Simulation summary

| crystal | space group | system | theory | result | expt. |
|---|---|---|---|---|---|
| cubic AgAl2Co | Fm-3m | - | r²SCAN | electron-phonon resistivity at 300 K 15.0 micro-ohm cm | - |
| tetragonal AgAl | P4/nmm | lattice fixed to that of TiAg | SCAN | average DOS within approximately ±0.2 eV of the Fermi level 0.375 states/eV per atom; mean carrier speed at the Fermi energy 9.208 10⁵ m/s | - |
| zinc-blende BP | F-43m | (001) biaxial strain, ε = +1.5% | PBEsol | calculated density 2.937 g/cm3; mean nearest-neighbor separation 1.973 Å; shortest P–neighbor distance in the first coordination shell 1.973 Å; maximum distance from P to its first-shell neighbors 1.973 Å; out-of-plane strain ε⊥ for the (001) orientation -0.702 % | unstrained BP (cubic, F-43m): density = 2.9 g/cm³ (298 K) |
| HfSiC2 | P3m1 | +1.6% biaxial strain in the (0001) plane, other dimensions held | TASK | harmonic mean of the directional hole effective masses 2.091 m0 | - |